DFT results

compound, symmetry, case, method, density of states within about 0.2 eV of the Fermi energy [states/eV per atom], Fermi velocity averaged over the Fermi surface [10⁵ m/s]
cubic RuAuZn2, Fm-3m, on the lattice of RuCuZn2, LDA, 0.314, 6.327